formula; symmetry; case; functional; remark; result; expt.
Ba3Mg2Cu2Sb4; P-3m1; Rb substituting for Ba (12-fold site), 1 in 12; DFT (r2SCAN); -; "unit-cell edge length a 4.660 Å; lattice parameter c 17.96 Å; average bond length at the dopant site (12 nearest neighbors) 3.642 Å; volumetric strain based on volume per atom 0.306 %"; -
CuC2N3; Cmcm; fluorine atom occupying a nitrogen lattice site (F(N)) (next to 1 C), 4.17% F doping; r²SCAN+D3(BJ); doubtful; "unit-cell edge length a 3.377 Å; lattice parameter c 15.58 Å; volumetric strain based on volume per atom 1.258 %"; -
TiS; I41md; -; DFT (r2SCAN); -; "unit-cell edge length a 3.229 Å; lattice parameter c 11.36 Å; volumetric mass density 4.481 g/cm3; mean nearest-neighbour distance 2.475 Å; shortest interatomic distance d_min 2.475 Å"; TiS (P63/mmc): density = 4.46 g/cm³
Ni2Pd3CoFe2; R3m; lithium atom occupying a nickel lattice site (Li(Ni)) (next to 3 Fe, 6 Ni and 3 Pd), 12.5% Li doping; DFT (PBEsol); -; "unit-cell edge length a 2.621 Å; lattice parameter c 50.26 Å; average bond length at the dopant site (12 nearest neighbors) 2.583 Å; volumetric strain based on volume per atom 0.239 %"; -
InSc3S; R-3m; zinc atom occupying an indium lattice site (Zn(In)), substitution level 1/7; DFT (r2SCAN); -; "unit-cell edge length a 6.788 Å; lattice parameter c 8.313 Å; average bond length at the dopant site (12 nearest neighbors) 3.359 Å; volumetric strain based on volume per atom -0.314 %"; -
C14 Ni3Nb2Si; -; -; DFT (r2SCAN); -; "unit-cell edge length a 4.826 Å; lattice parameter c 7.641 Å"; -
Mo11V; -; (001)-cut slab, around 13 Å thick, {110} surface in the parent cubic setting; DFT (PBEsol); -; "unit-cell edge length a 4.408 Å; unit-cell edge length b 6.226 Å; mean nearest-neighbour distance 2.631 Å; z_max − z_min of the atomic positions 10.85 Å"; -
NiCuSrP2; I-4m2; zinc atom occupying a nickel lattice site (Zn(Ni)), substitution level 1/5; DFT (r2SCAN); -; "unit-cell edge length a 4.071 Å; lattice parameter c 9.755 Å; average bond length at the dopant site (4 nearest neighbors) 2.457 Å; volumetric strain based on volume per atom 2.143 %"; -
SnTi4SiN2; P-6m2; -; DFT (r2SCAN); -; "unit-cell edge length a 3.049 Å; lattice parameter c 13.20 Å"; -
PtRh3; P63/mmc; -; DFT (r2SCAN); -; "unit-cell edge length a 5.422 Å; lattice parameter c 4.451 Å"; -
α-Bi2Se3; -; titanium atom occupying a bismuth lattice site (Ti(Bi)), substitution level 1/14; r²SCAN+D3(BJ); -; "unit-cell edge length a 4.119 Å; lattice parameter c 29.22 Å; average bond length at the dopant site (6 nearest neighbors) 2.674 Å; volumetric strain based on volume per atom -1.736 %"; -
Pb2Ag5O6; P-31m; aluminum atom occupying a lead lattice site (Al(Pb)), substitution level 1/4; DFT (r2SCAN); -; "unit-cell edge length a 5.787 Å; lattice parameter c 6.403 Å; average bond length at the dopant site (6 nearest neighbors) 1.969 Å; volumetric strain based on volume per atom -6.596 %"; -